DFT results

[PBEsol ΔSCF on r²SCAN+rVV10 geometries] silanol-terminated SiO2 (α-cristobalite, (101) face) with 4.9 single ≡Si–OH sites per nm², O atom (in C6H19BHfN3O2; bonded to H and B; accepting an H bond from O) of the adsorbed product of the step B-O-H* + Hf(NMe2)4 → B-O-Hf(NMe2)3* + HNMe2 (earlier: BCl3 binds at O-H and loses Cl as HCl, then H2O replaces the grafted group's Cl with OH, releasing HCl (twice)), surface coverage 0.61 nm⁻² (remark: its lab check passed, but had no case like this; the product may have lower forms): core-level O 1s binding energy (from the vacuum level of the adsorbate-free surface, calibrated to one measured line) = 538.82 eV, core-level O 1s binding-energy shift (relative to the substrate's own line) = 0.88 eV
[HSE06 ΔSCF on r²SCAN+rVV10 geometries] hydroxylated monoclinic HfO2 (001) facet with 7.6 μ-OH groups per nm², surface O atom (bonded to 2 Hf, and to Mo of the adsorbate; 0.2 Å below the adsorbate-free surface's top heavy atom) beside the adsorbed product of the step O-H* + MoO2Cl2 → O-MoO2Cl* + HCl, surface coverage 0.95 nm⁻² (remark: its lab check passed, but had no case like this; the product may have lower forms): core-level O 1s binding energy (from the vacuum level of the adsorbate-free surface, calibrated to one measured line) = 535.92 eV, core-level O 1s binding-energy shift (relative to the substrate's own line) = 0.61 eV